[optB86b-vdW on r2SCAN geometries] Ti (space group P6_3/mmc), diffusion of interstitial copper (remark: the same calculation in r2SCAN missed its lab check): maximum saddle-point energy along the path, referenced to the guest atom on a substitutional site = 2.06 eV
[PBEsol on r2SCAN geometries] Ta (space group Im-3m), diffusion of interstitial ruthenium (remark: the same calculation in r2SCAN missed its lab check; a lower path may be missing): maximum saddle-point energy along the path, referenced to the guest atom on a substitutional site = 4.74 eV
[r2SCAN] Zr (space group P6_3/mmc), diffusion of interstitial nickel (remark: this method missed its lab check): maximum saddle-point energy along the path, referenced to the guest atom on a substitutional site = 0.29 eV